{"formula": "Ge1 In1 S3", "sg": "P-31m, no. 162", "case": "F(S), at the defect's most favorable μ limit", "xc": "r2SCAN+rVV10 with HSE06 band edges", "midgap formation energy [eV]": 0.94}
{"formula": "Mg6 S1 Se5", "sg": "C2/m, no. 12", "case": "Br(Se), 4g site at (0, 0.33, 0), under growth conditions most favorable to the defect", "xc": "r2SCAN with HSE06 band edges", "remark": "further charges may be stable", "midgap formation energy [eV]": -0.59}
{"formula": "S3 Sb4 Se3", "sg": "Pmc21, no. 26", "case": "Te(Sb), 2b position, fractional coordinates 0.5, 0.21, 0.62, optimal growth conditions for forming the defect", "xc": "r2SCAN+rVV10 with HSE06 band edges", "midgap formation energy [eV]": 0.24}
{"formula": "Th2S5 (thorium sulfide)", "sg": "Pbcn, no. 60", "case": "V(S), Wyckoff 8d, x = 0.1, y = 0.4, z = 0.15, optimal growth conditions for forming this defect", "xc": "r2SCAN with HSE06 band edges", "remark": "further charges may be stable", "midgap formation energy [eV]": 0.60}
{"formula": "Bi2 O2 Se3 Sr2", "sg": "C2/m, no. 12", "case": "Se(O), at the defect's most favorable μ limit", "xc": "r2SCAN with HSE06 band edges", "remark": "further charges may be stable", "midgap formation energy [eV]": 1.83}
{"formula": "molybdenum sulfide selenide", "sg": "P-6m2, no. 187", "case": "V(Mo), 1d (1/3, 2/3, z) with z = 0.5, growth limit where the defect's ΔH_f is lowest", "xc": "r2SCAN+rVV10 with HSE06 band edges", "midgap formation energy [eV]": 3.58}
{"formula": "AgIn5S8 (silver indium sulfide)", "sg": "F-43m, no. 216", "case": "Ag(In), 4c site at fractional coordinates (0.25, 0.25, 0.25), growth optimized for forming this defect", "xc": "r2SCAN with HSE06 band edges", "remark": "further charges may be stable", "midgap formation energy [eV]": 1.06}
{"formula": "O8 Te3 Zn2", "sg": "C2/c, no. 15", "case": "V(Zn), at the defect's most favorable μ limit", "xc": "r2SCAN with HSE06 band edges", "remark": "further charges may be stable", "midgap formation energy [eV]": 1.30}
{"formula": "Ga2GeO5", "sg": "Cmcm", "case": "interstitial Ga, in the growth that favours it most", "xc": "r2SCAN with HSE06 band edges", "remark": "further charges may be stable", "midgap formation energy [eV]": -0.33}
{"formula": "Ag1 O5 P1 Sn1", "sg": "C2/c, no. 15", "case": "V(Sn), chemical potentials set by the host's decomposition products", "xc": "r2SCAN with HSE06 band edges", "remark": "further charges may be stable", "midgap formation energy [eV]": 2.51}
{"formula": "TiSnO4 (titanium tin oxide)", "sg": "I41md, no. 109", "case": "O(i), at the defect's most favorable μ limit", "xc": "r2SCAN with HSE06 band edges", "remark": "further charges may be stable", "midgap formation energy [eV]": 3.20}
{"formula": "B1 Ga1 O4 Sr1", "sg": "Pbam, no. 55", "case": "V(O), most favourable growth environment for this defect, position 8i, (x, y, z) = (0.01, 0.23, 0.3)", "xc": "r2SCAN with HSE06 band edges", "remark": "further charges may be stable; By its imaginary polar vibration the perfect crystal would distort at 0 K, and these numbers are for the undistorted form", "midgap formation energy [eV]": 0.80}
{"formula": "zinc-blende cadmium(II) sulfide", "case": "Er(Cd), at the defect's most favorable μ limit", "xc": "r2SCAN with HSE06 band edges", "remark": "further charges may be stable", "midgap formation energy [eV]": 0.13}
{"formula": "Ge1 Te4 Y4", "sg": "C2/m, no. 12", "case": "Mg(Y), most favourable growth environment for this defect, position 4i, (x, y, z) = (0.41, 0, 0.09)", "xc": "r2SCAN+rVV10 with HSE06 band edges", "remark": "further charges may be stable", "midgap formation energy [eV]": 1.05}
{"formula": "Ba3As14 (barium arsenide)", "sg": "P21/c, no. 14", "case": "O(As), Wyckoff 4e, fractional coordinates (0.39, 0.56, 0.82), defect formation energy minimized over allowed chemical potentials", "xc": "r2SCAN+rVV10 with HSE06 band edges", "midgap formation energy [eV]": 1.58}
{"formula": "Ba2SrAs4 (barium strontium arsenide)", "sg": "Fdd2, no. 43", "case": "P(As), 16b position, fractional coordinates 0.08, 0, 0.01, optimal growth conditions for forming the defect", "xc": "r2SCAN+rVV10 with HSE06 band edges", "midgap formation energy [eV]": 0.11}